First-principles data

1. BaVS3 [Pm-3m], at 2 GPa: mBEEF (remark: doubtful) net magnetic moment μ 0.20 μB/atom
2. Cr₂Te₂ClI [Pmm2], on the lattice of Cr2Se2ClI: TM net magnetic moment μ 1.01 μB/atom